{"compound": "CeCu2Al3", "space_group": "P6/mmm", "method": "SevenNet-0 (machine-learned potential)", "enthalpy of formation [eV atom⁻¹]": -0.42}
{"compound": "SnZr2", "space_group": "P63/mmc", "method": "PBEsol", "mean atomic volume [Å3/atom]": 21.4}
{"compound": "B2Ge2H12N2", "space_group": "P21/c", "system": "P = 1 GPa", "method": "LC-ωPBE", "theoretical E_g [eV]": 9.94}
{"compound": "Cu2O3Sr", "space_group": "Pmmn", "system": "(010) plane strained biaxially by +1.6%", "method": "PBEsol+DMFT", "largest paramagnetic-state d-shell local moment at long times [Bohr magnetons]": 0.791, "largest instantaneous d-electron local moment [Bohr magnetons]": 0.920}
{"compound": "BaSrAu3Al4As", "space_group": "Pmm2", "method": "SevenNet-0 (machine-learned potential)", "mean atomic volume [Å3/atom]": 22.5}
{"compound": "AgNbO4Zn", "space_group": "I-4", "method": "CHGNet 0.3.0 (machine-learned potential)", "G_Hill [GPa]": 4.13, "aggregate Young's modulus Y (VRH) [GPa]": 11.97, "stiffness matrix element C11 [GPa]": 43.45, "stiffness matrix element C12 [GPa]": 34.41, "stiffness matrix element C13 [GPa]": 43.86, "stiffness matrix element C33 [GPa]": 59.30}
{"compound": "Au7Cu2In2", "space_group": "Immm", "system": "+3% biaxial strain parallel to (001), zero out-of-plane strain", "method": "r2SCAN", "density of states N(E) averaged over approximately E_F ± 0.4 eV [states/eV per atom]": 0.312, "direction-averaged in-plane stress σ_ip (positive for tension) [GPa]": 6.409}
{"compound": "Y2ScAlO6", "space_group": "C2/m", "method": "GW (G0W0@HSE06)", "theoretical E_g [eV]": 6.53}